DFT results

According to GGA-PBEsol, InGa4Sb5 [R3m] (-1.2% biaxial strain in the (0001) plane) has a lowest Γ-point phonon frequency excluding acoustic modes (imaginary reported as negative) of 27.85 cm⁻¹.
At the r²SCAN level, lanthanum orthoantimonate [C2/c, monoclinic] (on the lattice of LaBiO4) shows a lowest Γ-point phonon frequency excluding acoustic modes (imaginary reported as negative) of 49.39 cm⁻¹, a mean high-frequency relative permittivity of 4.136 and a n_∞ (orientational average) of 2.034.
According to GFN1-xTB (tight binding), GeSiC [Imm2, orthorhombic] has a lowest Γ-point phonon frequency excluding acoustic modes (imaginary reported as negative) of 94.65 cm⁻¹.
According to r²SCAN, CdSiPBi [I212121, orthorhombic] (+1.2% uniaxial strain along [010]) has a lowest Γ-point phonon frequency excluding acoustic modes (imaginary reported as negative) of 37.81 cm⁻¹.
At the SevenNet-0 (machine-learned potential) level, FeMg2 [Cmcm, orthorhombic] shows a lowest Γ-point phonon frequency excluding acoustic modes (imaginary reported as negative) of -65.56 cm⁻¹.
According to vdW-DF3-opt1, AlPSiS [P3m1, trigonal] has a lowest Γ-point phonon frequency excluding acoustic modes (imaginary reported as negative) of 91.39 cm⁻¹.
At the HSE12s level, MgLaCu2 [Fm-3m, cubic] (+3.6% biaxial strain in the (111) plane, other dimensions held) shows a lowest Γ-point phonon frequency excluding acoustic modes (imaginary reported as negative) of 53.51 cm⁻¹.
According to r²SCAN, SrPdH6 [R-3m, rhombohedral] (-0.75% uniaxial strain along [0001]) has a lowest Γ-point phonon frequency excluding acoustic modes (imaginary reported as negative) of 89.19 cm⁻¹, a mean high-frequency relative permittivity of 4.851, a n_∞ (orientational average) of 2.202 and a birefringence Δn (n_e − n_o) of 0.054.
According to SevenNet-0 (machine-learned potential), Ag2ZnBr4 [I-4] has a lowest Γ-point phonon frequency excluding acoustic modes (imaginary reported as negative) of 22.55 cm⁻¹.
At the BEEF-vdW level, ZnAl2SiN4 [I-42m, tetragonal] shows a lowest Γ-point phonon frequency excluding acoustic modes (imaginary reported as negative) of 203.6 cm⁻¹.
According to GGA-PBEsol, TiAg2Al [Fm-3m, cubic] has a lowest Γ-point phonon frequency excluding acoustic modes (imaginary reported as negative) of 114.1 cm⁻¹.
At the r2SCAN+D3(BJ) level, HfSn3SSe7 [P3m1, trigonal] (+2.4% biaxial strain in the (0001) plane, other dimensions held) shows a lowest Γ-point phonon frequency excluding acoustic modes (imaginary reported as negative) of 13.15 cm⁻¹.
According to GGA-PBEsol, Sr2CdO2ClBr [I4mm, tetragonal] (on the lattice of Sr2ZnO2ClBr) has a lowest Γ-point phonon frequency excluding acoustic modes (imaginary reported as negative) of -161.0 cm⁻¹, a mean high-frequency relative permittivity of 4.136, a n_∞ (orientational average) of 2.034 and a birefringence Δn (n_e − n_o) of 0.016.
At the GGA-PBEsol level, TlAuI2 [C2/m] (-1% uniaxial strain along [001]) shows a lowest Γ-point phonon frequency excluding acoustic modes (imaginary reported as negative) of 26.78 cm⁻¹, a mean high-frequency relative permittivity of 6.677 and a n_∞ (orientational average) of 2.584.
According to GGA-PBEsol, CsSrCO3F [P-6m2, hexagonal] has a lowest Γ-point phonon frequency excluding acoustic modes (imaginary reported as negative) of 88.11 cm⁻¹, a mean high-frequency relative permittivity of 2.606, a n_∞ (orientational average) of 1.614 and a birefringence Δn (n_e − n_o) of -0.109.
According to HSE, Ag2BiGaSe4 [I-4, tetragonal] has a lowest Γ-point phonon frequency excluding acoustic modes (imaginary reported as negative) of 23.45 cm⁻¹.